Simulation summary

## chalcopyrite-type CuPN$_{2}$
HSEsol results
calculated band gap: 3.30 eV